Simulation summary

Task: estimate the r²SCAN on r²SCAN+rVV10 geometries result for a surface Si atom (bonded to 3 Si, and to Cl of the adsorbate; 0.3 Å below the adsorbate-free surface's top heavy atom; one of 2 alike) beside reacted PCl3 (split into P (on Si) and 3 × Cl (on Si)) on bare Si(100) slab with p(2×2) dimer buckling (coverage 0.85 per nm²) (remark: other products may be lower).
Answer: Bader atomic charge q(Si) in the electronic ground state 0.73 e, Bader charge of Si with the core hole (hole charge included) -0.48 e and max–min spread in initial-state Si 2p3/2 chemical shifts among like atoms 0.18 eV

Task: estimate the r²SCAN-D4//ωB97X-D3(BJ) result for the gas-phase dissociation Ti(OiPr)3 → Ti(OiPr)2 + OiPr (remark: not checked against measurements).
Answer: bond dissociation energy at 0 K 4.66 eV

Q: What does r²SCAN molecular dynamics give for a primary knock-on oxygen atom in HfO2 (monoclinic baddeleyite structure, axes a < b < c, β = 99°, bonded to 4 Hf, 192-atom cell at 0 K, kicked along [1 0.07 0.37], 61° from pointing at a bonded neighbour, on a line that passes 0.9 Å from the O atom 2.8 Å ahead, one trajectory after a recoil of 27.1 eV)?
A: The primary knock-on atom (PKA) kinetic energy E_k at a simulation time of 311.8 fs is 0.39 eV and the primary knock-on atom (PKA) kinetic energy E_k at a simulation time of 469.3 fs is 0.11 eV.

Q: What does r²SCAN+rVV10 give for the reaction Si-CH3 + HCl → Si-Cl + CH4 of one molecule with one Si-CH3 bond in amorphous hydrogenated silicon carbide (a-SiC:H) containing 42 at.% hydrogen (Si40C44H60 model) (at one 1.89 Å bond picked as typical, with the attacked Si bonded to 4 C, and the leaving C to 3 H and 1 Si at angles of 111°, 111° and 112° to the bond) (remark: barely checked against measurements; the glass is a bond-switching model; probably about 0.2 eV too low, to judge by coupled cluster on molecules)?
A: The TS energy (relative to the isolated molecule and bare glass) is 1.42 eV and the barrier height from the molecule's lowest-energy configuration adjacent to the bond is 0.72 eV.

Task: estimate the r²SCAN+rVV10 result for an unsupported 12-cation-layer slab model of the (10-10) surface of α-Al2O3 (corundum, R-3c) (indexed on a 4.8 × 4.8 × 13.0 Å cell, with 3 HCl taken up on each face per 62 Å² cell) (remark: not checked against measurements).
Answer: surface stress along the 4.75 Å cell edge (tensile positive) -1.25 N/m, surface stress ⊥ 4.75 Å cell edge (+ tensile, − compressive) -2.41 N/m and shear surface stress abs(f_12) (axis 1 along the 4.75 Å lattice vector) 0.32 N/m

Q: What does r²SCAN-D4//ωB97X-D3(BJ) give for the gas-phase ion-pair formation e⁻ + RuO2 → RuO⁺ + O⁻ + e⁻ (remark: not checked against measurements; a ground state's spin is unsure)?
A: The thermodynamic threshold (T = 0 K) is 12.81 eV.

Q: What does harmonic transition-state theory on rev-vdW-DF2 give for the reaction CNH2* → CNH* + H* on Rh(111) (remark: this method missed its lab check on barriers)?
A: The log10 k_fwd (s⁻¹) at 200 °C is -0.4, the log10 k_fwd (s⁻¹) at 300 °C is 1.8, the log10 k_fwd (s⁻¹) at 400 °C is 3.4 and the log10 of the reverse rate coefficient in s⁻¹ per surface site at 300 °C, for unit coverages of the reacting species is 3.7.

Q: What does DFT (r2SCAN) give for a Zn atom (bonded to 4 O at 1.89 to 2.12 Å) in amorphous InGaZnO4 (defect-free, quenched sample 4) (remark: such values missed their lab check; a learned potential made the glass)?
A: The QCC C_Q for Zn-67 is -30.4 MHz and the quadrupolar asymmetry is 0.49.

Q: What does rev-vdW-DF2//r²SCAN+rVV10 give for the reaction O-H* + Hf(NMe2)4 → O-Hf(NMe2)3* + HNMe2 (Hf(NMe2)4 = tetrakis(dimethylamido)hafnium) at a full inhibitor layer of acetic acid (bound by AcOH + OH* → C2H3O2* + H2O; 4.1 per nm²), less one molecule per cell, on amorphous TiO2 with 4.1 OH per nm² (1.46 nm² cell) (remark: not checked against measurements; from a constrained structure, not a true saddle; one patch of a glass that a learned potential made)?
A: The transition-state energy relative to the separated reactants is -1.08 eV and the increase in TS energy caused by the inhibitor, relative to the uninhibited surface, each at its best site is 0.69 eV.

Q: What does PBE0-D4//rev-vdW-DF2 give for solid GeCl4 (molecular crystal, space group P21/c, 4 formula units per primitive cell) (remark: the same calculation in rev-vdW-DF2 missed its lab check on differences between like compounds; melting and decomposition are ignored)?
A: The log10 vapour pressure (Pa) at -100 °C is -2.1, the log10 vapour pressure (Pa) at -50 °C is 1.3, the log10 vapour pressure (Pa) at 0 °C is 3.5, the log10 vapour pressure (Pa) at 25 °C is 4.3 and the temperature at which the vapour pressure of the solid reaches 1 Torr is 239 K.

Q: What does scalar-relativistic r²SCAN give for a pair of neutral La and Bi atoms in vacuum (lowest electronic state found, spin-unrestricted)?
A: The spin-squared expectation value ⟨S²⟩ at 0.9 Å is 12.01, the spin-squared expectation value ⟨S²⟩ at 1 Å is 2.07, the spin-squared expectation value ⟨S²⟩ at 1.1 Å is 2.01, the spin-squared expectation value ⟨S²⟩ at 1.2 Å is 2.01, the spin-squared expectation value ⟨S²⟩ at 1.3 Å is 2.01 and the spin-squared expectation value ⟨S²⟩ at 1.4 Å is 2.01.

Task: estimate the PBE0-D3(BJ)//ωB97X-D3(BJ) result for electron-induced heterolytic cleavage of gas-phase ZnBr into the Zn cation and the Br anion (remark: not checked against measurements).
Answer: thermodynamic threshold (T = 0 K) 7.79 eV

Task: estimate the B2GP-PLYP-D3(BJ)//ωB97X-D3(BJ) result for the reaction Mo(CO)3(PF3)(g) + e⁻ → Mo(CO)2(PF3)(g) + CO⁺(g) + 2e⁻ (remark: not checked against measurements).
Answer: thermodynamic threshold (T = 0 K) 15.66 eV

Q: What does r²SCAN+rVV10//rev-vdW-DF2 give for the reaction Rh(CO)2* → Rh(CO)* + CO* on Al/Rh-terminated RhAl(110) (remark: the same calculation in rev-vdW-DF2 missed its lab check)?
A: The E_a from the adsorbed reactant is 0.61 eV.

Q: What does r²SCAN-D4/SMD//B3LYP-D4 give for the aqueous reaction of the HF2⁻ ion with ZrF3-NHZr(OH)3 (a model cluster for the oxidised surface of zirconium nitride) that breaks the Zr–N bond (3 further explicit waters, etchant at 1 mol/L, a path on which the metal first binds the new group) (remark: this method missed its lab check; includes the metal's uptake of water; the metal may hold too few waters; forms with a further bridge, which can be much lower, were left out)?
A: The Gibbs free energy of the reactant complex relative to the separated reactants at 25 °C is -144.8 kJ/mol, the Gibbs energy of activation Δ‡G for TS1 measured from the isolated reactants (formation of the Zr-F bond, 25 °C) is -124.8 kJ/mol, the Gibbs energy change at 25 °C from the separated reactants to the first intermediate (bond uncleaved, metal bearing a new group other than water) is -200.0 kJ/mol, the ΔG‡(TS2) with respect to the separated reactants for Zr–F bond formation at 25 °C is -160.6 kJ/mol, the second-intermediate free energy referenced to the free reactants (bond not yet broken, entering group other than water bonded to the metal, 25 °C) is -236.5 kJ/mol and the TS3 free energy vs. free reactants (Zr-N bond rupture, 25 °C) is -159.9 kJ/mol.

Task: estimate the DFT (r2SCAN) result for an O atom (bonded to 1 In and 3 Ga; 3.82 Å from the defect) at an O vacancy (charge +2; the missing O was bonded to 3 In and 1 Ga; nearest metals In at 2.1 Å, Ga at 2.1 Å, In at 2.4 Å, In at 2.7 Å and Ga at 3.1 Å) in amorphous In-Ga mixed oxide with a molar In-to-Ga ratio of 2:1 (remark: not checked against measurements; a learned potential made the glass; without the cell's charged background, about 0.2 eV higher per unit of positive charge; with the core hole its sign may differ).
Answer: O 1s binding energy shift without final-state effects, relative to the O average in the defect-free film 0.85 eV and O 1s binding energy shift in the initial-state approximation, relative to the same atom without the defect 0.38 eV

Q: What does r²SCAN+rVV10 give for the reaction Ru(tmm)(CO)3 → Ru(tmm)(CO)2* + CO (Ru(tmm)(CO)3 = tricarbonyl(trimethylenemethane)ruthenium) at a full inhibitor layer of pivalic acid (bound by tBuCOOH + OH* → C5H9O2* + H2O; 0.7 per nm²) on SiOCH model surface of methylated a-SiO2 (2.8 Si-CH3/nm², 1.4 OH/nm²) (1.45 nm² cell) (remark: not checked against measurements; one patch of a glass that a learned potential made; the slab may have a lower form)?
A: The ΔE_rxn (separated reactants → separated products) is 1.35 eV.

Task: estimate the r²SCAN ΔSCF on r²SCAN+rVV10 geometries result for an O atom (bonded to C, and to Ta of the surface; accepting an H bond from O) of intact adsorbed hexafluoroacetylacetone (enol) on clean cubic TaN(100) in a distorted geometry (coverage 0.65 per nm²) (remark: its lab check passed, but had no case like this; the thin slab distorts; the surface is metastable, as it has a lower form; the slab is probably too thin, so it may be 0.4 eV off).
Answer: BE(O 1s) relative to the Fermi edge with single-line experimental calibration 532.01 eV

Task: estimate the r²SCAN+rVV10 result for a C atom (in C8H24N4Ta; bonded to 3 H and N; one of 8 alike) of the adsorbed product of the step Ta(NMe2)5 → Ta(NMe2)4* + NMe2* on bare Mo(110) (coverage 0.89 per nm²) (remark: the product may have lower forms).
Answer: length of the shortest carbon–hydrogen bond 1.09 Å, distance from C to its farthest bonded H neighbor 1.10 Å, C–N bond length 1.45 Å and perpendicular height above the outermost heavy atom of the adsorbate-free substrate 5.3 Å

Task: estimate the hybrid DFT (HSE06) result for wurtzite GaN alloyed with Zn and Nb at 25% and 12.5% of the cation sites, respectively (stress-free, one quasi-random Ga30Zn12Nb6N48 cell) (remark: not checked against measurements).
Answer: kt² 2.5 %

Task: estimate the r²SCAN + a Boltzmann size-effect model result for C54 TiSi2 ((100) top surface, current along [011], single crystal with fully diffuse surfaces, with a the shortest axis and c the longest) (remark: not checked against measurements; its bulk resistivity comes from a calculation that missed its lab check).
Answer: electrical resistivity at T = 295 K for a square cross-section interconnect line with 5 nm width 43.4 micro-ohm cm, electrical resistivity at T = 295 K for a square cross-section interconnect line with 10 nm width 27.2 micro-ohm cm and electrical resistivity at T = 295 K for a square cross-section interconnect line with 20 nm width 19.0 micro-ohm cm

Task: estimate the PBEsol on r²SCAN+rVV10 geometries result for a free-standing (101) film of 8 cation layers cut from polar orthorhombic (Pca21) Hf0.5Zr0.5O2 (polar axis c, Hf and Zr in alternate planes, in-plane lattice relaxed, with areas as cut, bare, faces named by its polarization as cut) (remark: not checked against measurements).
Answer: bulk energy difference ΔE, parent phase minus monoclinic (P21/c) phase 55.2 meV per cation

Q: What does ωB97M-V//ωB97X-D3(BJ) give for the gas-phase dissociative ionization e⁻ + InCl2(Me-amd) → InCl(Me-amd) + Cl⁺ + 2 e⁻ (Me-amd: N,N'-dimethylacetamidinato) (remark: not checked against measurements)?
A: The thermodynamic threshold (T = 0 K) is 17.06 eV.

Q: What does RPBE//rev-vdW-DF2 give for the dissociation of adsorbed cyclo[C(CH2CH3)(SiH)CHCHCHCH] into adsorbed EtCp and SiH on the Si-terminated IrSi(011) surface (lattice parameters b < a < c) (remark: no saddle, as the path falls straight to the products)?
A: The forward barrier on the proposed reaction coordinate, measured from the adsorbed reactant is 0.38 eV.